DFT results

Fe3(BO3)F3 [P63/m] by r2SCAN+U -> E_form -2.28 eV per atom
lanthanum cobalt palladium silicide (LaCoPdSi2) [I-4m2, no. 119] by r2SCAN meta-GGA -> E_form -0.79 eV per atom
NiSiAsO [P4/nmm, no. 129] by r2SCAN meta-GGA -> E_form -0.57 eV per atom
MgNi2Ga2 [P4/mbm] by r2SCAN meta-GGA -> E_form -0.32 eV per atom
ferrous orthotitanate [P2_1, no. 4] by r2SCAN+U -> E_form -2.22 eV per atom [observed: Fe2TiO4 (ulvospinel, Fd-3m): formation enthalpy = -1497.4 kJ/mol, or -2.2171 eV/atom (298.15 K)]
Y10In3Sn3 intermetallic [P-62m, no. 189] by r2SCAN meta-GGA -> E_form -0.71 eV per atom
Ba3Pu4O12 [Im-3] by r2SCAN meta-GGA -> E_form -3.23 eV per atom
nickel germanide (Ni7Ge8) [P2/m, no. 10] by r2SCAN meta-GGA -> E_form -0.21 eV per atom